First-principles data

An Ir substitutional on Al (IrAl) in 2H-AlN (charge +2) was studied in DFT (PBEsol) (remark: from a small supercell, whose images affect the defect strongly), where its on-site force constant of Ir (softest direction) equals 15.8 eV/Å², its on-site force constant of Ir (intermediate direction) equals 33.1 eV/Å² and its on-site force constant of Ir (stiffest direction) equals 33.1 eV/Å².